First-principles data

* tetragonal ScZrP2(110) (P4/mmm, No. 123), 5.2 Å film: LDA+SOC (remark: doubtful) work function Φ 4.07 eV
* MoRu2Si (P4/mmm), (110) surface, 6.0 Å film: GGA-PBEsol work function Φ 4.77 eV
* tetragonal GdScSi(100) (I4/mmm, No. 139), 8.3 Å film: HSE06 work function Φ 3.40 eV
* monoclinic Pd2Cu2Sn(110) (C2/m, No. 12), 10.1 Å film: r²SCAN work function Φ 4.38 eV
* tetragonal manganese disilicide(001) (I4/mmm, No. 139), 3.7 Å film: HSE06 work function Φ 4.86 eV
* BaIn3Bi, (100)-oriented film, about 7 Å thick, with Al for the outermost In: GGA-PBEsol work function Φ 3.45 eV
* tetragonal V2Pt3Zn(110) (P4/mmm, No. 123), 7.7 Å film: r²SCAN work function Φ 4.83 eV
* Y4Au3Zn (P4/mmm), (110) surface, 5.0 Å film: HSE12s work function Φ 3.41 eV
* monoclinic Ca4IrZn(001) (C2/c, No. 15), 5.5 Å film: LDA work function Φ 1.64 eV
* Au3Ag8, (100) film, about 9 Å thick ({510} on the underlying cubic axes), with Cu for the outermost Ag: GGA-PBEsol work function Φ 4.52 eV
* tetragonal Zr2Rh2Au(100) (P4/mbm, No. 127), 7.3 Å film: r²SCAN (remark: doubtful: the cells may differ in a second way, such as a distortion that only some of them made, so their differences needn't come from the stated change) work function Φ 3.85 eV
* NbCu2 (P6/mmm), (11-20) surface, 10.6 Å film: HSE12s+SOC work function Φ 4.61 eV
* trigonal In2GaP2As(11-20) (P-3m1, No. 164), 9.5 Å film: HSEsol work function Φ 5.13 eV
* ScAg8Zn2, (110)-oriented film, about 8 Å thick (on the ordered crystal's own axes), with Cu for the outermost Ag: rev-vdW-DF2 work function Φ 4.64 eV
* Ag6Cu (R-3), (10-11) surface, 14.2 Å film: r2SCAN+SOC work function Φ 4.13 eV
* tetragonal La5AgIn4(110) (P4/mmm, No. 123), 7.8 Å film: BEEF-vdW work function Φ 3.29 eV